| formula | method | density of states within about 0.2 eV of the Fermi level [states/eV per atom] | mean Fermi velocity [10⁵ m/s] |
|---|---|---|---|
| CsCl-type ScRu | revPBE+SOC | 0.880 | 5.284 |